## triclinic C₆H₄F₄Br₂N₂ (space group P-1)
r2SCAN+D3(BJ) results
remark: doubtful
mean electron mass: 5.62 m_e

## trigonal BrClH₂O₂PbSr (space group P3m1), -0.8% [11-20] uniaxial strain
B1WC results
calculated smallest direct gap: 4.720 eV